Calculations on YTaN2O [No. 46] with MACE-MPA-0 (machine-learned potential) yield a V/N of 12.7 Å³/atom.
Calculations on MgPt2Zn2Ga2 [R-3m] with PBEsol yield a V/N of 15.7 Å³/atom.